{"formula": "Cd₄Hg₂S₃Se₃", "sg": "Cm, no. 8", "xc": "DFT-PBEsol", "average electron effective mass [mₑ]": 0.04}